According to r2SCAN+rVV10, W(CO)6 adsorbed on bare rutile SnO2(110) (coverage 0.78 per nm², intact) has a closest bonding distance of adsorbate O to surface Sn of 2.46 Å, a largest change in W-C bond length on adsorption of -0.046 Å and a largest change in C-O bond length on adsorption of 0.017 Å.
At the RPBE//r2SCAN+rVV10 level, the reaction O-H* + Ta(NtBu)(NEt2)3 → O-Ta(NtBu)(NEt2)2* + HNEt2 (first ligand exchange) on hydroxylated m-HfO2(-111) with 2.3 terminal and 2.3 bridging OH groups per nm² (1.31 nm² surface cell) (remark: r2SCAN+rVV10 missed its lab check on barriers; the path ends above the lowest product, and the step's own rise may be far lower) shows an E_a,overall incl. desorption (largest energy increase from any state to a later one) of 1.64 eV.
According to r2SCAN, Ag at the Σ9 (221)[1-10] symmetric tilt grain boundary in fcc Rh (1.15 solute atoms per nm²) (remark: this method missed its lab check) has an E_seg at the most stable site (reference: most stable site in bulk Rh, negative = bound) of -0.35 eV.
At the r2SCAN level, a hydrogen interstitial adjacent to a titanium dopant on a silicon site (H_i–Ti_Si) in 4H-SiC (4H polytype, charge +1, on the Si site with 4 C at 1.88 to 1.89 Å, atom: Si with 4 C at 1.84 to 1.98 Å and 1 Ti at 2.57 Å, 2.6 Å from the defect) shows a ground-state Bader charge of Si of 2.69 e and a Bader charge difference Δq of Si (defective minus pristine crystal) of -0.04 e.
According to r2SCAN with HSE06 band edges, a cadmium dopant on a scandium site (Cd_Sc) in bixbyite Sc2O3 (at the 8a Wyckoff position, CN = 6 (O), d_avg = 2.12 Å, growth conditions most favourable for incorporation, Δμ(Cd) = -1.42 eV, Δμ(Sc) = -8.01 eV, zero = pure element) (remark: a lower state may be missing; not checked against measurements) has an energy of formation for net charge -1 with the electron chemical potential at the VBM of 3.00 eV and a formation energy with the Fermi level at midgap of 0.16 eV.
According to r2SCAN, Nb on Al's site in ScAl in Pm-3m (rich limits set by the pure elements or spontaneous vacancies, ignoring other compounds) (remark: not checked against measurements) has a solution energy of Nb under Sc-rich conditions, relative to bulk Nb of -0.72 eV and a solution energy of Nb under Al-rich conditions, relative to bulk Nb of 0.26 eV.
According to HSE06 on r2SCAN geometries, an In atom (bonded to 5 O and 1 H; to 5 O without the defect; 2.17 Å from the defect) at interstitial H (charge -1; as H on metal; nearest metals In at 1.8 Å, In at 2.2 Å, Zn at 2.4 Å, Ga at 3.1 Å and Ga at 3.3 Å) in InGaZnO4 (amorphous) (remark: such values missed their lab check, which had only other elements; a learned potential made the glass; usually not the lowest form at this charge; includes a lasting rearrangement of the glass) has a QCC C_Q for In-115 of 231 MHz.
At the r2SCAN on HSE06 geometries level, a tantalum dopant on a zirconium site adjacent to a scandium dopant on a zirconium site (Ta_Zr–Sc_Zr) in monoclinic ZrO2 in #14 (charge +1, spin 1/2, about C1 symmetry, nucleus: O with 3 Zr at 2.06 to 2.16 Å, 2.73 Å from the atom with the most spin) (remark: in a test radical the isotropic part was over 25% off the all-electron value) shows an isotropic hyperfine parameter a for ¹⁷O of -6.50 MHz and a ¹⁷O anisotropic HFCC A_aniso (A∥ = A_iso + 2A_aniso) of -7.83 MHz.
According to DD-PBE0 on HSE06 geometries, Zn on Al's site next to Zr on Al's site in alpha-Al2O3 in R-3c (charge -1, spin 1/2, about C1 symmetry, nucleus: Zr with 6 O at 1.96 to 2.23 Å, part of the defect and with the most spin) (remark: hardly checked against measurements for such a metal; much of the isotropic part may be the PAW potential's error; the isotropic part is numerically unsure by about 3 MHz; the orbital term is left out, and may be large; the isotropic part lacks core polarization) has an isotropic hyperfine parameter a for zirconium-91 of 172 MHz.
At the RPBE level, an ordered substitutional alloy with S occupying 1/16 of the W sites in W in #229 (cell formula W15S, SG P4mm, charge 0, tensile axis [100], other σ_ij = 0) (remark: not checked against measurements; the cell distorts with no load, and only one orientation of that was followed; earlier instabilities weren't tested) shows an ideal tensile strength (ITS, first local maximum in true stress) of 20.1 GPa, a nominal tensile strain at the stress maximum of 11 % and a relative change in theoretical tensile strength σ_th vs. the pure host of -26.7 %.
At the rev-vdW-DF2 level, H transfer from adsorbed SiHCl2 to the Ni/Si-terminated NiSi(010) surface (unit cell with b < a < c) to give SiCl2* and H* (remark: not checked against measurements) shows a Δ_rE for separately adsorbed species of -0.61 eV.
At the PBEsol level, randomly placed Ag atoms on Mo sites in Mo in Im-3m (3.0 per 100 lattice sites) shows a root-mean-square displacement of atoms from their ideal lattice positions of 0.04 Å and a maximum principal strain relative to the perfect crystal at equal volume, in any cell, ±2 percentage points of 0.1 %.
At the HSE06-D3(BJ)//r2SCAN+rVV10 level, the reaction Si4H10(g) → Si2H5* + Si2H5* (dissociative adsorption; Si2H5 goes to the Si rest atom and Si2H5 to the Si adatom) at an adatom and the nearest rest atom (bare Si and bare Si) on adatom-reconstructed clean Si(111)-2×2 (1.54 nm² surface cell) (remark: not checked against measurements) shows a reactant adsorption energy (negative if bound) of -0.83 eV and a reaction energy ΔE, separated reactants → product of -2.80 eV.
At the CCSD(T)//ωB97X-D3(BJ) level, the gas-phase dissociative ionization e⁻ + GeMe3(SMe) → GeMe3 + SMe⁺ (rearranged) + 2 e⁻ (remark: not checked against measurements) shows a thermodynamic energy threshold E_thr at 0 K of 11.31 eV.
According to harmonic transition-state theory on rev-vdW-DF2, the reaction Ru(Me-amd)2(CO)2* → Ru(CH3NC(CH3)NCH2)(Me-amd)(CO)2* + H* on Ru(0001) precovered with 5.0 CH3 per nm² (1.59 nm² cell, Me-amd: N,N'-dimethylacetamidinate) (remark: this method missed its lab check on clean surfaces' barriers; may be too fast, as any rise to the separated fragments isn't counted) has a log10(k_f/s⁻¹) at 200 °C of 8.7, a log10(k_f/s⁻¹) at 300 °C of 9.6 and a log10(k_f/s⁻¹) at 400 °C of 10.2.
According to r2SCAN, S_i migration in Ni3Si (nickel silicide) in #221 (highest-lying saddle configuration for diffusion in 3D, sulfur neighboured by 6 Ni, host nickel dislodged from lattice sites) has a lower local-mode energy ħω_⊥ of sulfur transverse to the path (frozen host) of 41 meV and a higher vibrational energy ħω of S perpendicular to the migration path (host atoms fixed) of 69 meV.